a-Al2O3 (7.2 OH/nm²), reaction Si3H8 → SiH(SiH3)2* + H*, surface cell area 1.11 nm² by optB88-vdW//r2SCAN+rVV10 (remark: r2SCAN+rVV10 missed its lab check on barriers; a higher saddle may lie on the way; one patch of a glass that a learned potential made; the slab has a lower form) → transition-state energy relative to the separated reactants 0.62 eV
a-HfO2 (6.7 OH/nm²), reaction [C4H9S]* + HfI4 → I* + [C4H9S]HfI3 at a full inhibitor layer of butanethiol (bound by BuSH + OH* → C4H9S* + H2O; 3.3 per nm²), surface cell area 1.19 nm² by rev-vdW-DF2//r2SCAN+rVV10 (remark: not checked against measurements; from a constrained structure, not a true saddle; one patch of a glass that a learned potential made) → transition-state energy relative to the separated reactants -0.36 eV, surface reaction barrier starting from the adsorbed state 0.59 eV
amorphous Si3N4 with surface densities of 4.3 NH2 and 4.3 NH per nm², reaction N-H* + Ta(NtBu)(NMe2)3 → N-Ta(NHtBu)(NMe2)3* (Ta(NtBu)(NMe2)3 = (tert-butylimido)tris(dimethylamido)tantalum), surface cell area 1.16 nm² by ωB97M-V//r2SCAN+rVV10 (remark: r2SCAN+rVV10 missed its lab check on barriers; its edge-sharing tetrahedra may be unusually reactive; one patch of a glass that a learned potential made; the slab has a lower form) → transition-state energy relative to the separated reactants -0.44 eV
a-SiO2 (4.1 OH/nm²), reaction O-H* + Hf(NMe2)4 → O-Hf(NMe2)3* + HNMe2 (Hf(NMe2)4 = tetrakis(dimethylamido)hafnium) at a full inhibitor layer of butyl(dimethylamino)dimethylsilane (bound by SiMe2(nBu)(NMe2) + H* → SiC6H15* + C2H7N; 2.1 per nm²), surface cell area 1.45 nm² by ωB97M-V//r2SCAN+rVV10 (remark: not checked against measurements; from a constrained structure, not a true saddle; one patch of a glass that a learned potential made; the slab has a lower form; the true top may be higher) → transition-state energy relative to the separated reactants -0.16 eV, surface reaction barrier starting from the adsorbed state 0.76 eV
W(110) (clean surface), reaction Mo(CO)6 → Mo(CO)5* + CO* at a full inhibitor layer of N,N-dimethylaniline (bound by PhNMe2 → C8H10N* + ½ H2; 2.0 per nm²), less one molecule per cell,, surface cell area 1.48 nm² by optB88-vdW//r2SCAN+rVV10 (remark: not checked against measurements; from a constrained structure, not a true saddle; other bonds change too) → transition-state energy relative to the separated reactants -4.54 eV, TS energy on the inhibited surface relative to that on the uninhibited surface, each at its best site -0.04 eV
Ru(0001) (clean surface), reaction [C5H14NSi]* + Hf(OiPr)4 → OiPr* + [C5H14NSi]Hf(OiPr)3* (Hf(OiPr)4 = tetraisopropoxohafnium) at a full inhibitor layer of (dimethylamino)trimethylsilane (bound by SiMe3(NMe2) → SiC5H14N* + ½ H2; 1.9 per nm²), surface cell area 1.57 nm² by optB88-vdW//r2SCAN+rVV10 (remark: not checked against measurements; an unconfirmed saddle) → transition-state energy relative to the separated reactants 1.14 eV, surface reaction barrier starting from the adsorbed state 1.91 eV
borophosphosilicate glass with three B and two P to 14 Si (modelled as Si28B6P4O75), reaction P=O + NH3 → P(NH2)-OH of one molecule with one P=O bond, at one 1.45 Å bond picked for a low transition state, with the attacked P bonded to O at 1.45, O at 1.56, O at 1.57 and O at 1.58 Å, and the double bond's O to P at 1.45 Å, the 1st of 2 such by r2SCAN+rVV10 (remark: barely checked against measurements; the glass is a bond-switching model; probably about 0.2 eV too low, to judge by coupled cluster on molecules) → energy of the activated complex relative to the free gas and the bare glass 0.92 eV, E_act with respect to the molecule's most favorable state next to the bond 1.49 eV
bare TiN(100) slab, reaction [CH3O]* + Ru(EtCp)2 → EtCp* + [CH3O]Ru(EtCp) (Ru(EtCp)2 = bis(ethylcyclopentadienyl)ruthenium) at a full inhibitor layer of trimethoxy(propyl)silane (bound by Si(nPr)(OMe)3 → SiC5H13O2* + CH3O*; 1.7 per nm²), surface cell area 1.78 nm² by r2SCAN+rVV10 (remark: not checked against measurements; from a constrained structure, not a true saddle) → transition-state energy relative to the separated reactants 5.51 eV